First-principles data

BaAg2GeSSe3 (No. 1), +2% [100] uniaxial strain, lateral dimensions fixed by vdW-DF-C09 => theoretical band gap Eg 0.3 eV
LaHfNbO6 (No. 163), +0.5% equibiaxial strain in (0001) by HSE => theoretical band gap Eg 5.4 eV
HP1-silicon disulfide (No. 14) by rMGGAC => theoretical band gap Eg 4.1 eV
RbBaF3 (R3c) by r²SCAN => theoretical band gap Eg 6.4 eV